Q: What does DFT-r2SCAN give for TiMn4Al3 intermetallic in No. 123?
A: The absorption of a small sphere in water (400 to 700 nm) is 16 μm²/μm³ and the absorption of a small sphere in water (700 to 1350 nm) is 6.7 μm²/μm³.

Q: What does DFT-r2SCAN give for NbNiCuZn in F-43m?
A: The absorption of a small sphere in water (400 to 700 nm) is 12 μm²/μm³ and the absorption of a small sphere in water (700 to 1350 nm) is 4.7 μm²/μm³.